The reaction O-H* + MoCl5 → O-MoCl4* + HCl at a full inhibitor layer of acetic acid (bound by AcOH + OH* → C2H3O2* + H2O; 3.4 per nm²), less one molecule per cell, on amorphous WO3 with 4.1 OH per nm² (a model of tungsten's native oxide) (1.46 nm² cell) was studied in optB88-vdW//r2SCAN+rVV10 (remark: not checked against measurements; a product has no bond to the surface, and might desorb; may be too low, as electrons probably enter the slab's coarsely sampled conduction band; one patch of a glass that a learned potential made), where its ΔE_rxn (separated reactants → separated products) equals 0.17 eV.

The reaction [C4H9O3P]H* + MoCl5 → [C4H9O3P]MoCl4* + HCl at a full inhibitor layer of butylphosphonic acid (bound by BuPO3H2 → PC4H10O3* + H*; 2.8 per nm²) on wz-CoO(0001) with 5.7 bridging OH nm⁻², as a model of the native oxide on cobalt (slab cell with a surface area of 1.40 nm²) was studied in HSE06-D3(BJ)//r2SCAN+rVV10 (remark: not checked against measurements; a chelated product may be lower), where its E(adsorbed products) − E(separated reactants) equals -0.81 eV.

Within optB88-vdW//r2SCAN+rVV10, the reaction RuCp2 → Ru(C5H5)* + C5H5* (opening one of the surface's Si-N bonds; RuCp2 = bis(cyclopentadienyl)ruthenium) on a-Si3N4 (F: 4.3 nm⁻², NH: 4.3 nm⁻²) (slab cell with a surface area of 1.16 nm²) (remark: not checked against measurements; its edge-sharing tetrahedra may be unusually reactive; one patch of a glass that a learned potential made; the slab has a lower form) is found to have an E(adsorbed products) − E(separated reactants) of 1.66 eV.

The reaction [C4H12NSi]* + RuCpEt(CO)2 → [C4H12NSi]Ru(C5H5)Et(CO)* + CO (RuCpEt(CO)2 = dicarbonyl(cyclopentadienyl)(ethyl)ruthenium) at a full inhibitor layer of bis(dimethylamino)dimethylsilane (bound by SiMe2(NMe2)2 + H* → SiC4H12N* + C2H7N; 2.1 per nm²), less one molecule per cell, on a-SiO2 slab with 4.1 surface OH per nm² (slab cell with a surface area of 1.45 nm²) was studied in optB88-vdW//r2SCAN+rVV10 (remark: not checked against measurements; one patch of a glass that a learned potential made; the reference layer relaxed to a lower form; the slab has a lower form), where its E(adsorbed products) − E(separated reactants) equals 0.91 eV and its ΔE_rxn (separated reactants → separated products) equals 1.18 eV.